crystal & functional & remark & shortest H–Pt bond length, charge state -1 [Å] & Bader (QTAIM) charge of the H atom, q = -1 [e] \\
\hline
H_S in free-standing monolayer 1T-PtS₂ & HSE06 & such sites, shapes and spins missed their lab check & 1.56 & -0.03 \\